DFT results

SiO2 on Si(110), Si atom (bonded to 1 H at 1.52 Å, 1 O at 1.72 Å and 3 Si at 2.36 to 2.44 Å; bonded to the added H; 0.4 Å into the Si from the interface) at interstitial H (charge -1; 0.1 Å into the Si from the interface) in a stack
functional: HSE06 hybrid DFT
remark: one small model of the interface
q_Si (IAO, ground state): 0.48 e